First-principles data

- rutile TiO2, Ti-site Tc (Tc_Ti), charge 0, spin 3/2, about D2h symmetry, nucleus: Ti with 6 O at 1.93 to 2.00 Å, 3.57 Å from the atom with the most spin, mean of 4 alike: HSE06 hybrid DFT (remark: hardly checked against measurements for such a metal) isotropic HFCC of titanium-47 -0.28 MHz, dipolar hyperfine constant T for ⁴⁷Ti (A∥ = a_iso + 2T) -0.17 MHz